HSE06 run on TiPtAl5 (P4/mmm), Ge substituting for Al (12-fold site), 1 in 20 finished: substitution energy E_sub = 0.8 eV
PET-OMat-S (machine-learned potential) run on SrY2Te4 (Cmcm, No. 63) finished: atomic volume = 35 A^3/atom
PBEsol run on AcZn2PN4 (I-42m, No. 121), neutral P antisite on the Zn site, 32-atom supercell, referenced to the pure elements finished: E_f = 2.3 eV
PBEsol run on K2NaFeO3 (Cmme, No. 67), N dopant on an O site (next to 1 Fe), 1-in-12 replacement finished: total spin magnetic moment of the cell = 1 Bohr magnetons, largest local magnetic moment (spin contribution) = 3.354 Bohr magnetons